At the r²SCAN+rVV10 level, SrEu2SbBr3 in P4/mmm, #123 shows a principal EFG component V_zz at the Sr site of -9.14 ×10²¹ V/m², a Sr-site field-gradient asymmetry parameter of 0.00, a modulus of the strontium nuclear quadrupole coupling e²Qq/h of 67.4 MHz, a highest NQR transition frequency for Sr of 11.2 MHz, a principal EFG component V_zz at the Eu site of -20.1 ×10²¹ V/m² and a Eu-site field-gradient asymmetry parameter of 0.04.